Calculations on Y8PtP3Te4 (space group R-3m) with LAK yield a density of states within about 0.4 eV of the Fermi energy of 0.499 states/eV per atom. With PBEsol, we obtain for Cr3B4 (space group No. 71) a density of states within about 0.4 eV of the Fermi energy of 0.666 states/eV per atom. With r²SCAN, we obtain for a neutral aluminum antisite on the silver site (Al_Ag) (next to 8 Ag and 4 Al) in AgAl (space group No. 12) (calculated in a cell of 24 atoms) a density of states within about 0.4 eV of the Fermi energy of 0.262 states/eV per atom. Calculations on iron substituting for iridium (Fe_Ir) (site 1 of 3) in La2Ir4RhGe3 (space group No. 21) (on 1 of 12 sublattice sites) with HSEsol yield a density of states within about 0.4 eV of the Fermi energy of 0.413 states/eV per atom. Calculations on lead substituting for gallium (Pb_Ga) in Ta4GaTe4Se4 (space group No. 216) (on 1 of 4 sublattice sites) with r²SCAN yield a density of states within about 0.4 eV of the Fermi energy of 0.591 states/eV per atom. With mBEEF, we obtain for a neutral hydrogen interstitial defect (H_i) in TaIr (space group No. 123) (calculated in a cell of 32 atoms) a density of states within about 0.4 eV of the Fermi energy of 0.688 states/eV per atom. Calculations on In4Ga2N5As (space group No. 1) with r²SCAN yield a density of states within about 0.4 eV of the Fermi energy of 0.072 states/eV per atom. Calculations on germanium substituting for gallium (Ge_Ga) in Ca3Ir2Ga (space group No. 167) (on 1 of 4 sublattice sites) with r2SCAN+SOC yield a density of states within about 0.4 eV of the Fermi energy of 0.512 states/eV per atom.